First-principles data

SevenNet-l3i5 (machine-learned potential) gives Cr2NiPdPt4 (space group I4/mmm, No. 139) a ΔH_f of -0.22 eV atom⁻¹.
PET-OMAD-S (machine-learned potential) predicts that AlIn2N6Sc3 (space group P-3m1, No. 164) has a ΔH_f of -1.15 eV atom⁻¹.
WC gives BeCd3S3Te (space group R3m, No. 160) (remark: doubtful: it includes the strain energy of another functional's geometry) a ΔH_f of -0.59 eV atom⁻¹.
PET-MAD-S 1.6 (machine-learned potential) predicts that HfMoN4Ti2 (space group Pmmm, No. 47) has a ΔH_f of -1.54 eV atom⁻¹.
DFT (PBEsol) predicts that Ga2NSc6 (space group Fm-3m, No. 225) has a ΔH_f of -0.83 eV atom⁻¹.
vdW-DF-C09 gives Cu4W (space group I4/m, No. 87) (remark: doubtful: it includes the strain energy of another functional's geometry) a ΔH_f of 0.38 eV atom⁻¹.
HSE06 hybrid DFT predicts that BeMg3Se4 (space group I-42m, No. 121) has a ΔH_f of -1.26 eV atom⁻¹.
optB88-vdW predicts that PtGeSi (space group Imm2) has a ΔH_f of 0.06 eV atom⁻¹.
AM05 gives Br5ClCs2Rh (space group I4mm, No. 107) (remark: doubtful: it includes the strain energy of another functional's geometry) a ΔH_f of -1.07 eV atom⁻¹.
SevenNet-0 (machine-learned potential) predicts that BaSr2MgO (space group P4/mmm) has a ΔH_f of -1.11 eV atom⁻¹.
SOGGA gives BaGe2Li2Mg2 (space group R-3m, No. 166) a ΔH_f of -0.44 eV atom⁻¹.
SevenNet-0 (machine-learned potential) predicts that Ta2PtAl3 (space group P3m1) (remark: doubtful: it relaxed to a cell whose proportions differ from the given one's by over 8%) has a ΔH_f of -0.38 eV atom⁻¹.
DFT-LDA gives LaZrNi4Ga2 (space group P-6m2) a ΔH_f of -0.56 eV atom⁻¹.
DFT-LDA predicts that La4S3Sn (space group I4/mmm, No. 139) (remark: doubtful: it includes the strain energy of another functional's geometry) has a ΔH_f of -1.86 eV atom⁻¹.
r2SCAN meta-GGA gives Ba2O6PbPt2Sr (space group Cm, No. 8) a ΔH_f of -1.88 eV atom⁻¹.
HSE06+D3(BJ) gives Cl5IP3Rh3 (space group P31m, No. 157) a ΔH_f of -0.89 eV atom⁻¹.
DFT-LDA gives W5Ag (space group Cmmm) (remark: doubtful: it includes the strain energy of another functional's geometry) a ΔH_f of 0.45 eV atom⁻¹.
DFT (PBEsol) predicts that Nb5Pt3 (space group Cmmm) has a ΔH_f of -0.47 eV atom⁻¹.
SevenNet-l3i5 (machine-learned potential) gives Fe2PSiY (space group I4mm, No. 107) a ΔH_f of -0.89 eV atom⁻¹.
LAK predicts that Nb3Ta2V (space group R-3m, No. 166) (remark: doubtful: it includes the strain energy of another functional's geometry) has a ΔH_f of 0.11 eV atom⁻¹.
rSCAN gives CdMg2Ti (space group P4/mmm, No. 123) (remark: not the ground state) a ΔH_f of 0.00 eV atom⁻¹.
PET-OMat-S (machine-learned potential) predicts that Se3V2 (space group R-3c, No. 167) (remark: not the ground state) has a ΔH_f of -0.66 eV atom⁻¹.
PET-MAD-S 1.6 (machine-learned potential) gives YScAl2N4 (space group P2/m) a ΔH_f of -1.62 eV atom⁻¹.
SevenNet-0 (machine-learned potential) predicts that NbPdGe (space group P63/mmc) has a ΔH_f of -0.47 eV atom⁻¹.